DFT results

| Compound | Space group | Theory | Volume [Å³ per atom] |
|---|---|---|---|
| NiCoSi4 | Pmmn | PBEsol | 12.6 |